{"compound": "V_N + 2F defect close to the Si₂N₂O/Si(001) interface", "system": "0.2 Å deep in Si, measured from interface 1", "method": "HSE06", "remark": "one site in one model; the defect moves or rebonds away from this site; not checked against measurements", "−ΔE for the capture of 2 free F atoms, with q = +1 before and after capture [eV]": 10.60, "energy gained on binding 2 isolated fluorine atoms, Fermi level at the VBM of Si [eV]": 10.75, "dissociation energy into 2 free F atoms, Fermi level at midgap of Si [eV]": 10.60}
{"compound": "an O vacancy with added 2 F near the interface of amorphous HfO2 on monolayer WS2", "system": "1.1 Å into the amorphous HfO2 from interface 1", "method": "HSE06+D3(BJ)", "remark": "one site in one model; the defect moves or rebonds away from this site; a lower structure may be missing; not checked against measurements", "binding energy (positive if bound) relative to 2 free F atoms (Fermi level at the VBM of monolayer WS2) [eV]": 6.48, "binding energy (positive if bound) relative to 2 free F atoms (Fermi level at mid-gap of monolayer WS2) [eV]": 8.55, "binding energy (positive if bound) relative to 2 free F atoms (Fermi level at the CBM of monolayer WS2) [eV]": 10.62}